Formula	Space group	Functional	Result	observed
Al4GeO8	C2/m	r2SCAN	volume per atom 9.9 Å³/atom	-
fluorite-type PtIn2	-	revTPSS	volumetric mass density 10.96 g/cm^3; electronic DOS g(E_F) 0.37 per eV per atom	density 10.94 g/cm³ (damiaoite, given as specific gravity)